DFT (r2SCAN) gives PrNpO4 [R-3m] a V/N of 13.7 A^3/atom.

DFT (r2SCAN) predicts that Li2BeGeO4 [I-4] has a V/N of 9.3 A^3/atom.

DFT (r2SCAN) gives SrAu2ZnGe [Imm2] a V/N of 21.5 A^3/atom.

r2SCAN+rVV10 predicts that Na2BCl5 [Cm] has a V/N of 26.0 A^3/atom.